Calculated properties

| Formula | Symmetry | Functional | Result |
|---|---|---|---|
| Li3Y3SnS8 | R-3m | r2SCAN with spin–orbit coupling | spin-splitting energy ΔE (VB) 0.00 meV; valence-band spin-splitting constant 0.00 eV Å; conduction-band spin splitting 0.00 meV; coefficient α of the linear-in-k spin splitting in the conduction band 0.00 eV Å |
| H₆LaNaNi | P3m1 | r2SCAN meta-GGA | ΔHf -0.40 eV/atom |